Calculated properties

SiC (F$\bar{4}$3m, #216), substitutional Cu on the Si site at the Si core of a Lomer dislocation, Burgers vector 1/2⟨110⟩, line along ⟨110⟩, glide plane (001), core structure: 5/7 ring, one defect per 12.3 Å of line by r2SCAN (remark: this method missed its lab check in Si; the crystal between the cell's cores is strongly sheared) => defect–dislocation interaction energy at E$_{F}$ = E$_{g}$/2 above the VBM, attraction counted as positive, charge -1 at the core and 0 in bulk 1.15 eV, binding energy to the dislocation in charge state +1 (positive = attractive) 1.50 eV, binding energy to the dislocation in charge state 0 (positive = attractive) 1.07 eV, binding energy to the dislocation in charge state -1 (positive = attractive) 1.38 eV, binding energy to the dislocation in charge state -2 (positive = attractive) 1.38 eV